rev-vdW-DF2 gives the Ru(CH2C(CH)CH2)(CO)3 surface species on the Al-terminated (100) facet of RuAl a shortest Ru–Al bond length between adsorbate and surface of 2.72 Å, a shortest C–Al bond length between adsorbate and surface of 2.06 Å, a longest Ru-C bond length in the adsorbate of 2.24 Å, a r_max(C–C), adsorbate-internal bonds of 1.46 Å and a longest C-O bond length in the adsorbate of 1.17 Å. B2GP-PLYP-D3(BJ)//ωB97X-D3(BJ) gives the electron-induced heterolysis C2F5CN → C2F5⁺ + CN⁻ in the gas phase (parent molecule: pentafluoropropionitrile) (remark: not checked against measurements) a thermochemical threshold at 0 K of 10.12 eV. PBEsol on HSE06 geometries gives the mean line of the regular Si atoms inside the Si0.25Ge0.75 in a stack of SiO2 on fully relaxed (001) Si0.25Ge0.75 (remark: one small model of the interface; the alloy is an ordered stand-in; the frozen core made Si's shifts 12% too large in test molecules) a 1σ site-to-site variation in initial-state ΔBE(Si 2p) of 0.06 eV. r2SCAN-D4//ωB97X-D3(BJ) predicts that gaseous CdMe (name: methylcadmium) (remark: not checked against measurements) has an IP_vert of 7.20 eV, an AIE of 7.15 eV, a vertical first electron affinity of 0.75 eV, an adiabatic electron affinity E_ea of 0.85 eV and a VDE (anion) of 0.88 eV. r2SCAN gives the Ru(0001)/N/Ru(0001) sandwich (hcp Ru, 7 N atoms per nm²) (stacking from bottom to top, close-packed rows parallel) (remark: this method missed its lab check; an idealized interface) a lowest work of separation over all cuts of 3.14 J/m2. r2SCAN predicts that a Zn atom (bonded to 4 O; 3.94 Å from the defect) at an O vacancy holding one H (charge +1; as H on metal; the missing O was bonded to 2 In, 1 Ga and 1 Zn; nearest metals Ga at 2.0 Å, In at 2.3 Å, In at 2.5 Å, Zn at 2.5 Å and In at 3.4 Å) in In-Ga-Zn oxide (amorphous, 5:1:3 metal atomic ratio) (remark: not checked against measurements; a learned potential made the glass; without the cell's charged background, about 0.2 eV higher per unit of positive charge; with the core hole its sign may differ) has a Zn 1s XPS binding energy shift (initial-state approximation) referenced to the mean of all Zn sites in the defect-free film of -0.14 eV and a Zn 1s binding energy shift in the initial-state approximation, relative to the same atom without the defect of -0.14 eV. PBEsol gives Pd–Al vacancy pair in AlPd (space group P213) (remark: the same calculation in r2SCAN missed its lab check on diffusion in compounds) an effective energy of formation of the defect at 300 °C, stoichiometric crystal of 3.38 eV. r2SCAN+rVV10 gives one triplet O2 molecule in OSG network (SiCOH) of composition Si30C10O55H30 with a third as many CH3 groups as silicon atoms (bottleneck aperture in one simulation box, ringed by 11 Si and 11 O atoms, centered 1.31 Å from the closest atom of the empty glass, 2.35 Å O-to-H closest contact) (remark: the glass is a bond-switching model; the search can miss sites where the gas takes an electron or reacts) a hop length of 4.1 Å, a net displacement of the most displaced host atom in the barrier-crossing event of 1.4 Å, an activation energy for that single hop out of the shallower well (coarser computational settings) of 0.02 eV and a single-hop migration barrier from the deeper site (coarser settings) of 0.50 eV. Measurements on Ti (phase not stated) find a mean surface energy of 1.7 J/m² (high temperature, printed temperature unit doubtful). PBEsol predicts that the (01-16) surface of Ti (space group P63/mmc) (unreconstructed, vicinal to (0001)) (remark: not checked against measurements) has a surface energy of 2.2 J/m2. PBEsol gives polar o-ZrO2 with 6.25% of the cations replaced by Gd and 1.56% of the O sites left vacant as compensation (Zr30Gd2O63 SQS supercell, one configuration, matched to the polar phase's (111) plane at +1% biaxial strain, own lowest-energy orientation) (remark: not checked against measurements) a total energy relative to the ferroelectric orthorhombic (Pca2_1) film of 0.0 meV per formula unit. r2SCAN predicts that AlSb has a distance between Sb and its 4 nearest Al neighbours of 2.68 Å and a force constant k of the Sb–Al stretch (4 nearest Al atoms) of 5.0 eV/Å². r2SCAN predicts that an O atom (bonded to 2 In and 1 Ga; 2.60 Å from the defect) at an O vacancy (charge +2; the missing O was bonded to 1 In and 2 Ga; nearest metals Ga at 2.2 Å, In at 2.5 Å, Ga at 2.7 Å, Ga at 3.2 Å and In at 3.7 Å) in amorphous InGaZnO4 quenched at 3 K/ps (remark: such values missed their lab check; a learned potential made the glass; includes a lasting rearrangement of the glass) has a ¹⁷O quadrupolar coupling constant C_Q of 4.38 MHz and an asymmetry parameter η of the electric field gradient tensor of 0.75.